[r²SCAN+U] Li2SrNpF8 in #5: nearest neighbours (Li–F) = 1.89 Å, nearest neighbours (Np–F) = 2.24 Å, nearest neighbours (Sr–F) = 2.45 Å
[DFT (r2SCAN)] Fe4Al13 in #12: nearest neighbours (Fe–Al) = 2.37 Å, nearest neighbours (Al–Al) = 2.51 Å
[r²SCAN+rVV10] C14H7ClN4O5 in #2: nearest neighbours (C–Cl) = 1.72 Å
[r²SCAN+rVV10] K5OIBr2 in #71: nearest neighbours (K–O) = 2.55 Å, nearest neighbours (K–Br) = 3.26 Å, nearest neighbours (K–I) = 3.77 Å
[r²SCAN+rVV10] Y4Se3S2 in #12: nearest neighbours (Y–S) = 2.67 Å, nearest neighbours (Y–Se) = 2.86 Å
[r²SCAN+rVV10] C11H9ClN4OS2 in #2: nearest neighbours (C–Cl) = 1.75 Å
[r²SCAN+U] FeTiO3 in #1: nearest neighbours (Ti–O) = 1.86 Å, nearest neighbours (Fe–O) = 2.03 Å
[r²SCAN+rVV10] CsAg2YCl6 in R3: nearest neighbours (Y–Cl) = 2.64 Å, nearest neighbours (Ag–Cl) = 2.70 Å, nearest neighbours (Cs–Cl) = 3.34 Å
[r²SCAN+rVV10] C9H6N2OS2 in P-1: nearest neighbours (H–N) = 1.03 Å, nearest neighbours (C–H) = 1.08 Å, nearest neighbours (C–O) = 1.22 Å, nearest neighbours (C–N) = 1.33 Å, nearest neighbours (C–C) = 1.35 Å, nearest neighbours (C–S) = 1.65 Å
[DFT (r2SCAN)] Pd4Cu5Au in #123: nearest neighbours (Pd–Cu) = 2.58 Å, nearest neighbours (Cu–Au) = 2.65 Å
[DFT (r2SCAN)] ordered Sr3In1.5Al0.5 in #11: nearest neighbours (Sr–Al) = 3.19 Å, nearest neighbours (Sr–In) = 3.34 Å, nearest neighbours (In–In) = 3.48 Å
[DFT (r2SCAN)] AgIn4 in I4/m: nearest neighbours (In–In) = 3.15 Å, nearest neighbours (Ag–In) = 3.21 Å
[DFT (r2SCAN)] Am5Tc2O12 in C2/m: nearest neighbours (Tc–O) = 1.97 Å, nearest neighbours (Am–O) = 2.31 Å
[DFT (r2SCAN)] TiNi9Zn2 in P4/mmm: nearest neighbours (Ni–Ni) = 2.49 Å, nearest neighbours (Ni–Zn) = 2.49 Å, nearest neighbours (Ti–Ni) = 2.51 Å
[DFT (r2SCAN)] Cs3RbV2O7 in C2/m: nearest neighbours (V–O) = 1.68 Å, nearest neighbours (Rb–O) = 2.81 Å, nearest neighbours (Cs–O) = 3.07 Å
[DFT (r2SCAN)] SrIrV2O8 in P-3m1: nearest neighbours (V–O) = 1.64 Å, nearest neighbours (Ir–O) = 1.95 Å, nearest neighbours (Sr–O) = 2.64 Å